Calculated properties

Crystal  Space group  Case  Functional  Remark  Result
K$_6$ZnS$_4$  P6$_3$mc  -0.75% [11$\bar{2}$0] uniaxial strain  PBE  -  energy relative to the unstrained cell 0.168 meV/atom; uniaxial stress, positive in tension -0.245 GPa
ScAg$_2$Mg  Fm$\bar{3}$m  -3.6% biaxial strain in (110), no Poisson relaxation  PET-OMAD-S (machine-learned potential)  -  energy relative to the unstrained cell 30.07 meV/atom; mean in-plane stress, positive in tension -8.078 GPa
Sc$_6$InN$_7$  Immm  -4.5% [010] uniaxial strain  PET-MAD-S 1.6 (machine-learned potential)  -  energy relative to the unstrained cell 30.15 meV/atom; uniaxial stress, positive in tension -19.91 GPa
In$_3$GaTe$_2$Se$_2$  F222  +1.5% biaxial strain in (010), no Poisson relaxation  MACE-MPA-0 (machine-learned potential)  -  energy relative to the unstrained cell 2.641 meV/atom; mean in-plane stress, positive in tension 0.888 GPa
TaIr$_3$O$_8$  Cmmm  -0.75% [001] uniaxial strain  PBE  -  energy relative to the unstrained cell 0.630 meV/atom; uniaxial stress, positive in tension -2.312 GPa
SnCSi$_2$O$_8$  C2  ε$_{biax}$ = -0.75% in the (001) plane  LDA  doubtful: it includes the strain energy of another functional's geometry  energy relative to the unstrained cell -2.780 meV/atom
ordered In$_{0.5}$Ga$_{1.5}$O$_3$  Cm  +4.5% biaxial strain in (001), no Poisson relaxation  GFN1-xTB (tight binding)  -  energy relative to the unstrained cell 36.56 meV/atom; mean in-plane stress, positive in tension 9.844 GPa
Fe$_5$Pt$_3$Ni$_4$  Pm  ε$_{biax}$ = -1.2% in the (001) plane  EAM (force field)  -  energy relative to the unstrained cell 3.149 meV/atom; mean in-plane stress, positive in tension -3.630 GPa
ordered RuGe$_{0.75}$Si$_{0.25}$  R3  ε$_{biax}$ = -1% in the (11$\bar{2}$0) plane  PBE  -  energy relative to the unstrained cell 3.518 meV/atom; mean in-plane stress, positive in tension -3.652 GPa
WS$_2$  -  atomically thin sheet, in-plane uniaxial ε = +2%, ⊥ shortest lattice translation  PBEsol  -  energy relative to the unstrained cell 4.926 meV/atom; uniaxial stress, positive in tension 2.796 N/m
Ge2Si3  R3m  +2.4% biaxial strain in the (0001) plane, other dimensions held  MACE-MPA-0 (machine-learned potential)  -  energy relative to the unstrained cell 14.58 meV/atom; mean in-plane stress, positive in tension 4.268 GPa
BaSrTi2O6  P4/mmm  +4.5% shear strain between [110] and [001]  rigid-ion Morse (force field)  -  energy relative to the unstrained cell 9.960 meV/atom; shear stress 5.700 GPa
SnGeSi$_{10}$  Cm  ε$_{biax}$ = +2.4% in the (001) plane  PBEsol  -  energy relative to the unstrained cell 14.03 meV/atom; mean in-plane stress, positive in tension 4.285 GPa
GaSc2AlB2N6  Cm  +1% uniaxial strain along [100]  PET-MAD-S 1.6 (machine-learned potential)  -  energy relative to the unstrained cell 0.607 meV/atom; uniaxial stress, positive in tension 1.884 GPa
In$_6$AlPAs$_6$  Cm  ε$_{biax}$ = +1% in the (010) plane  SevenNet-0+D3(BJ) (machine-learned potential)  -  energy relative to the unstrained cell 1.436 meV/atom; mean in-plane stress, positive in tension 0.847 GPa
Zn$_4$SSe$_2$Te  I$\bar{4}$  +2.25% [100] uniaxial strain, lateral dimensions fixed  Stillinger-Weber (force field)  -  energy relative to the unstrained cell 4.059 meV/atom; uniaxial stress, positive in tension 2.437 GPa